Crystal, Space group, Case, Theory, Result
cubic perovskite BaMoO3, Pm-3m, "Ce substituting for Ba, 12.5% Ce", GGA-PBEsol, electronic density of states near the Fermi level (within about 0.4 eV) 0.686 states/eV per atom
Ga₄Zr₄TiHf, "P4/m, no. 83", -, BLYP, electronic density of states near the Fermi level (within about 0.4 eV) 1.117 states/eV per atom; maximum site-projected spin moment 0.000 μB